| formula | symmetry | system | functional | remark | isotropic ¹¹B hyperfine coupling a [MHz] | axial ¹¹B hyperfine coupling b (A∥ = a + 2b) [MHz] |
|---|---|---|---|---|---|---|
| h-boron nitride | P6₃/mmc | defect pair of substitutional C on the B site and a B vacancy, at the measured lattice, charge 0, spin 1, about Cs symmetry, nucleus: B with 3 N at 1.40 to 1.46 Å, 1.4 Å from the atom with the most spin | HSE06 hybrid DFT | not fully relaxed; in a test radical the isotropic part was over 25% off the all-electron value | -4.38 | 3.44 |